First-principles data

According to LDA on PBEsol geometries, randomly placed Cu atoms on Rh sites in Rh (Fm-3m) (12.0 per 100 lattice sites) has a density of states at the Fermi level of 1.3 states/(eV atom).